First-principles data

At the r²SCAN level, rubidium magnesium nickel fluoride (Rb4MgNi3F12) (#65) shows a largest on-site spin moment of 1.780 μB.